a free-standing (-111) film of 8 cation layers cut from monoclinic (P21/c) HfO2, with 4 H2O taken up on each face per 44 Å² cell
functional: one-shot HSE06 on r2SCAN+rVV10 orbitals and geometries
remark: this method missed its lab check; some molecules are loosely bound and turn easily; sensitive to the arrangement of H; the k-mesh can miss a band edge
ionization energy (IE) from the bulk VBM to the mean vacuum level of the two faces: 6.21 eV

unsupported (010) nanosheet comprising 6 cationic layers of orthorhombic Pca21-Hf0.5Zr0.5O2, polar c axis, alternating Hf and Zr planes, under -1.5% biaxial strain, clean surfaces
functional: HSE06 on r2SCAN+rVV10 geometries
remark: this method missed its lab check; the k-mesh can miss a band edge
ionization energy (IE) from the bulk VBM to the mean vacuum level of the two faces: 8.35 eV

unsupported (111) nanosheet comprising 4 cationic layers of orthorhombic Pca21-ZrO2, c-axis polarization, per 46 Å² cell: 1 extra OH⁻ on the positive side, 1 extra H⁺ on the negative side
functional: one-shot HSE06 on r2SCAN+rVV10 orbitals and geometries
remark: this method missed its lab check; sensitive to the arrangement of H; the k-mesh can miss a band edge
ionisation energy from the bulk band edge (polarisation's positive face): 7.62 eV
ionisation potential from the bulk valence band maximum at the negatively polarised face: 7.28 eV